First-principles data

Nb7B2 (Pmmn) by r2SCAN -> magnetic moment 0.0 μ_B/atom
monoclinic W3O8 (P2/c, #13) by r2SCAN+U -> magnetic moment 0.0 μ_B/atom